DFT results

Crystal, System, Functional, Remark, Result
a (111) superlattice of perovskite SrTiO3 and SrSnO3, "2 and 2 cation planes in turn, stress-free, space group Pc", DD-PBE0 on r²SCAN+rVV10 geometries, not checked against measurements, theoretical energy band gap 4.58 eV
"Al-doped, O-deficient anatase TiO2 (4 Al_Ti + 2 V_O in 12 f.u.)", "lowest in energy of the arrangements tried, relaxed to σij = 0, C2/c space group", HSE06 on r²SCAN+rVV10 geometries, not checked against measurements, theoretical energy band gap 4.82 eV
polar o-HfO2 with 3.12% of the cations replaced by Sr and 1.56% of the O sites left vacant as compensation, "in-plane lattice fixed to the polar phase's (001) plane at -2% biaxial strain, most stable orientation of this phase, one Hf31SrO63 special quasirandom structure", r²SCAN, not checked against measurements, theoretical energy band gap (counting any defect levels) 4.28 eV
CaTiO3 (perovskite), "(111) film clamped to the lattice of SrRuO3, space group Pc", DD-PBE0 on r²SCAN+rVV10 geometries, not checked against measurements, theoretical energy band gap 4.10 eV